Calculated properties

[DFT (PBEsol)] α-cristobalite SiO2(101) with 4.9 single silanols per nm², band of the torsion of OH bonded to Hf (one mode per cell) at the reacting site after the step O-HfI3* + H2O → O-HfI2(OH)* + HI (earlier: HfI4 binds at O-H and loses I as HI), 1.6 nm² cell (remark: not checked against measurements; the product may have lower forms; less sure, as it couples to atoms that were held; rough, from few k-points): infrared intensity per cell, sum of the two in-plane polarizations = 45 km/mol